DFT results

compound  space group  system  functional  remark  result
rhombohedral technetium copper fluoride (TcCuF6)  R-3  under biaxial strain of +1.5% in the (0001) plane  AM05  doubtful: the average over energy may be far from the value at the Fermi level itself, and can even change the other way  mean density of states in a window of roughly ±0.2 eV centred on EF 1.527 states/eV per atom
Li2MgSiS4  I-4  +2% biaxial strain in the (001) plane  r2SCAN  doubtful  direction-averaged hole mass mh (harmonic mean) 1.286 m0
tetragonal barium aluminum zirconium oxide (BaAl2ZrO6)  P4/mmm  -  SevenNet-0 (machine-learned potential)  without LO-TO splitting  highest phonon wavenumber at q = 0 (without LO–TO splitting) 883 cm^-1
trigonal strontium copper hydride (Sr2CuH6)  P-3m1  -  SevenNet-0 (machine-learned potential)  -  lowest zone-center optical phonon frequency (negative if imaginary) 102.5 cm^-1
BaCdAsF  P4/nmm  on the lattice of BaCdSbF  HSE06@PBE  -  theoretical Eg (direct) 1.397 eV
orthorhombic Y6Rh2Al5SnGe4  Amm2  -  r2SCAN  -  V/N 20.0 Å^3/atom
rhombohedral tantalum molybdenum nitride (TaMo2N3)  R32  -  PET-MAD-S 1.6 (machine-learned potential)  -  lowest zone-center optical phonon frequency (negative if imaginary) 168.1 cm^-1
InSbSe2  P4/mmm  -  r2SCAN  -  density ρ 6.317 g/cm^3; nearest-neighbor distance averaged over all atoms 2.955 Å; unit cell dimension a 4.189 Å; lattice constant c 5.909 Å; ⟨d⟩ from the Se site to its 6 NNs 2.960 Å
triclinic Zn3P2O8  P-1  uniaxial [010] strain of -2.25%, laterally clamped  GW (G0W0 from r2SCAN)  doubtful: the pseudopotential, basis or grid may have caused an error  theoretical Eg (direct) 6.440 eV
orthorhombic Ti-Co-Ir compound Ti6Co5Ir  Immm  -  MACE-MPA-0 (machine-learned potential)  -  lowest zone-center optical phonon frequency (negative if imaginary) 70.88 cm^-1
rhombohedral ordered PbBeS1.5Se0.5  R3m  -  MACE-MPA-0+D3(BJ) (machine-learned potential)  doubtful: it relaxed to a cell whose proportions differ from the given one's by over 8%  E_form -0.50 eV atom⁻¹
monoclinic HfPt2S2Se4  Cm  -  PET-OMat-S+D3(BJ) (machine-learned potential)  -  lowest zone-center optical phonon frequency (negative if imaginary) 28.28 cm^-1
hexagonal boron nitride  -  biaxially strained by -4.5% in the (0001) plane, cell otherwise fixed  GFN1-xTB (tight binding)  -  elastic strain energy 145.0 meV per atom; half-trace of the in-plane stress tensor (compression negative) -63.35 GPa
monoclinic Cd4ZnHgSe5Te  Cm  +1.5% uniaxial deformation along [001]  HSE06  -  theoretical band gap 0.92 eV
monoclinic SrRu2GeAs  Cm  -  PET-OMAD-S (machine-learned potential)  -  polycrystalline shear wave velocity 2.709 km s⁻¹; ΘD (elastic) 336.7 K
triclinic HfTi2MoC2N2  P1  -  PBEsol  -  E_form -1.14 eV atom⁻¹
tetragonal Gd-Li-In compound Gd2Li2In  P4/mbm  -  r2SCAN  -  theoretical band gap 0.00 eV
tetragonal Hf-Ni compound Hf9Ni11  I4/m  -  HISS  -  theoretical band gap 0.00 eV
trigonal lead molybdenum fluoride (PbMoF6)  P312  +3% uniaxial deformation along [0001]  PBEsol  -  largest single-site spin moment (m_max) 1.646 μB; elastic strain energy 1.427 meV per atom; longitudinal stress in uniaxial tension (+) or compression (−) 0.861 GPa
Lu4ScTl5  P4/mmm  -  LDA (VWN)  -  theoretical band gap 0.00 eV
monoclinic yttrium scandium indium nitride (YSc2In3N6)  Cm  -  PBEsol  doubtful  direction-averaged hole mass mh (harmonic mean) 0.625 m0
beta-uranium disilicide  -  under biaxial strain of +2% in the (10-10) plane  PET-OMat-S (machine-learned potential)  without LO-TO splitting  highest phonon wavenumber at q = 0 (without LO–TO splitting) 460 cm^-1
MgLa2CoC  P4/mmm  at 2 GPa  r2SCAN  -  ΔV/V0 -2.541 %
trigonal LaNiO6Br  P312  -  mBEEF  not the ground state  V/N 12.7 Å^3/atom